Calculated properties

orthorhombic AsBi3Y4 [Cmmm] | r2SCAN | density: 7.370 g/cm³ | mean distance to the nearest neighbour: 3.052 Å | lattice constant a: 8.791 Å | lattice constant b: 12.40 Å | lattice constant c: 4.371 Å | mean distance from Bi to its 6 nearest neighbours: 3.133 Å
orthorhombic CoCu2Pt6W3 [Cmmm] | r2SCAN | density: 18.32 g/cm³ | mean distance to the nearest neighbour: 2.694 Å | lattice constant a: 3.917 Å | lattice constant b: 11.75 Å | lattice constant c: 7.516 Å | mean distance from Cu to its 12 nearest neighbours: 2.710 Å
Nb3VFe4Sb4 [P-43m] | r2SCAN | density: 8.467 g/cm³ | mean distance to the nearest neighbour: 2.540 Å | lattice constant a: 5.886 Å | mean distance from Nb to its 4 nearest neighbours: 2.558 Å | mean distance from V to its 4 nearest neighbours: 2.523 Å
tetragonal Ga3NSb2 [I-4m2] | r2SCAN | density: 5.887 g/cm³ | mean distance to the nearest neighbour: 2.368 Å | lattice constant a: 3.965 Å | lattice constant c: 16.74 Å | mean distance from the Ga site to its first shell of neighbours: 2.368 Å
cubic InPd3 [Pm-3m], under uniaxial strain of -0.8% in the [110] direction | r2SCAN | density: 11.29 g/cm³ | mean distance to the nearest neighbour: 2.805 Å | shortest distance from Pd to its first shell of neighbours: 2.805 Å | longest distance from Pd to its first shell of neighbours: 2.832 Å | mean transverse strain: 0.313 %
tetragonal FNa [I4/mmm] | r2SCAN+rVV10 | density: 2.204 g/cm³ | lattice constant a: 3.162 Å [measured: FNa (Fm-3m): density 2.726 g/cm³]
trigonal Al5InN6 [P31m] | r2SCAN | density: 4.145 g/cm³ | mean distance to the nearest neighbour: 1.905 Å | lattice constant a: 5.500 Å | lattice constant c: 5.103 Å | mean distance from Al to its 4 nearest neighbours: 1.899 Å
tetragonal Mg2SeTe [P4/mmm] | r2SCAN | density: 4.516 g/cm³ | mean distance to the nearest neighbour: 2.856 Å | lattice constant a: 4.054 Å | lattice constant c: 5.711 Å | shortest distance from Mg to another atom: 2.856 Å
rhombohedral Al2As3In2P [R3m] | r2SCAN | density: 4.490 g/cm³ | mean distance to the nearest neighbour: 2.487 Å | lattice constant a: 4.125 Å | lattice constant c: 40.62 Å | mean distance from the As site to its 4 nearest neighbours: 2.559 Å
triclinic Hf3SSe3Te2 [P1] | r2SCAN+D3(BJ) | density: 7.201 g/cm³ | mean distance to the nearest neighbour: 2.653 Å | lattice constant a: 6.581 Å | lattice constant b: 6.590 Å | lattice constant c: 7.395 Å | mean distance from Se to its 3 nearest neighbours: 2.670 Å
rhombohedral BiNa7O6 [R3] | r2SCAN | density: 4.057 g/cm³ | mean distance to the nearest neighbour: 2.215 Å | lattice constant a: 6.517 Å | lattice constant c: 15.56 Å | mean distance from the Bi site to its 6 nearest neighbours: 2.160 Å
tetragonal Al2CuPt3 [P4/mmm] | r2SCAN | density: 13.89 g/cm³ | mean distance to the nearest neighbour: 2.612 Å | lattice constant a: 3.152 Å | lattice constant c: 8.457 Å | mean distance from the Pt site to its first shell of neighbours: 2.718 Å
tetragonal Hg2La3 [I4/mmm] | r2SCAN | density: 8.853 g/cm³ | mean distance to the nearest neighbour: 3.319 Å | lattice constant a: 3.921 Å | lattice constant c: 19.95 Å | mean distance from the Hg site to its 8 nearest neighbours: 3.363 Å
orthorhombic MoSi2V [Pmm2] | PBEsol | density: 6.178 g/cm³ | mean distance to the nearest neighbour: 2.510 Å | lattice constant a: 3.018 Å | lattice constant b: 3.775 Å | lattice constant c: 4.791 Å | mean distance from the V site to its 12 nearest neighbours: 2.698 Å
cubic AuIn2Pd [Fm-3m] | r2SCAN | density: 11.82 g/cm³ | mean distance to the nearest neighbour: 2.897 Å | lattice constant a: 6.690 Å | mean distance from the Au site to its 8 nearest neighbours: 2.897 Å
monoclinic BiO2Sb3Se4 [Cm] | r2SCAN | density: 6.344 g/cm³ | mean distance to the nearest neighbour: 2.412 Å | lattice constant a: 16.06 Å | lattice constant b: 3.924 Å | lattice constant c: 7.666 Å | β of the conventional cell: 91.98 °
monoclinic BeMg2Se3 [Cc] | HSE06 | density: 3.564 g/cm³ | mean distance to the nearest neighbour: 2.353 Å | lattice constant a: 6.929 Å | lattice constant b: 12.16 Å | lattice constant c: 6.856 Å | β of the conventional cell: 108.2 °
monoclinic C2GeMg3N6 [C2/m] | r2SCAN | density: 2.990 g/cm³ | mean distance to the nearest neighbour: 1.558 Å | lattice constant a: 5.729 Å | lattice constant b: 9.865 Å | lattice constant c: 5.176 Å | β of the conventional cell: 105.6 °
tetragonal BrF4Na5 [I4/m] | r2SCAN | density: 2.945 g/cm³ | mean distance to the nearest neighbour: 2.261 Å | lattice constant a: 7.721 Å | lattice constant c: 5.123 Å | mean distance from Na to its 6 nearest neighbours: 2.492 Å
tetragonal CuNa2O2Rb [I4/mmm] | PBEsol | density: 3.730 g/cm³ | mean distance to the nearest neighbour: 2.179 Å | lattice constant a: 4.616 Å | mean distance from the Rb site to its 22 nearest neighbours: 3.418 Å
orthorhombic Ga2Te5 [Cmc21] | r2SCAN+D3(BJ) | density: 5.690 g/cm³ | mean distance to the nearest neighbour: 2.664 Å | lattice constant a: 4.167 Å | lattice constant b: 16.09 Å | lattice constant c: 13.54 Å | mean distance from the Ga site to its 4 nearest neighbours: 2.655 Å [measured: Ga2Te5 (tetragonal, I4/m): density 5.85 g/cm³]
monoclinic Nb2S4Se4TiZr [C2/m] | r2SCAN+D3(BJ) | density: 4.967 g/cm³ | mean distance to the nearest neighbour: 2.508 Å | lattice constant a: 12.07 Å | lattice constant b: 6.999 Å | lattice constant c: 8.500 Å | β of the conventional cell: 134.3 °
orthorhombic Ag2GeHgS2Te2 [Fmm2] | r2SCAN | density: 6.060 g/cm³ | mean distance to the nearest neighbour: 2.468 Å | lattice constant a: 8.447 Å | lattice constant b: 8.779 Å | lattice constant c: 11.95 Å | mean distance from the Ge site to its 4 nearest neighbours: 2.423 Å
tetragonal GeNi2Ru2Si [P4mm] | r2SCAN | density: 9.176 g/cm³ | mean distance to the nearest neighbour: 2.361 Å | lattice constant a: 3.526 Å | lattice constant c: 6.119 Å | mean distance from the Ru site to its 13 nearest neighbours: 2.778 Å
ScPt5S [P4/mmm] | PBEsol | density: 16.02 g/cm³ | mean distance to the nearest neighbour: 2.574 Å | lattice constant a: 3.959 Å | lattice constant c: 6.959 Å | mean distance from the Pt site to its first shell of neighbours: 2.673 Å
monoclinic AlAsIn4N2Sb2 [Cm] | r2SCAN | density: 5.950 g/cm³ | mean distance to the nearest neighbour: 2.272 Å | lattice constant a: 13.71 Å | lattice constant b: 3.991 Å | lattice constant c: 9.770 Å | β of the conventional cell: 119.6 °
IrPd [P-6m2] | r2SCAN | density: 16.99 g/cm³ | mean distance to the nearest neighbour: 2.731 Å | lattice constant a: 2.731 Å | lattice constant c: 4.519 Å | mean distance from the Ir site to its 12 nearest neighbours: 2.743 Å
PdSnTe4 [C2/m] | r2SCAN+D3(BJ) | density: 7.152 g/cm³ | mean distance to the nearest neighbour: 2.749 Å | lattice constant a: 12.11 Å | lattice constant b: 4.108 Å | lattice constant c: 6.969 Å | β of the conventional cell: 100.0 °
trigonal Co2Ge2Si [P-3m1] | r2SCAN | density: 7.535 g/cm³ | mean distance to the nearest neighbour: 2.388 Å | lattice constant a: 3.925 Å | lattice constant c: 4.811 Å | mean distance from the Si site to its 6 nearest neighbours: 2.378 Å
cubic GePtZr [F-43m], -3% (001) biaxial strain | r2SCAN | density: 10.41 g/cm³ | mean distance to the nearest neighbour: 2.652 Å | shortest distance from Pt to its first shell of neighbours: 2.652 Å | longest distance from Pt to its first shell of neighbours: 2.652 Å | strain normal to the (001) plane: 3.577 %
Ca6SiGeO2 [Imm2] | HSE06 | density: 2.963 g/cm³ | mean distance to the nearest neighbour: 2.512 Å | lattice constant a: 6.655 Å | lattice constant b: 9.414 Å | lattice constant c: 6.677 Å | mean distance from Si to its 12 nearest neighbours: 3.334 Å
orthorhombic Al3IrPt2 [Cmmm] | r2SCAN | density: 13.01 g/cm³ | mean distance to the nearest neighbour: 2.620 Å | lattice constant a: 4.397 Å | lattice constant b: 13.24 Å | lattice constant c: 2.910 Å | mean distance from the Pt site to its 8 nearest neighbours: 2.647 Å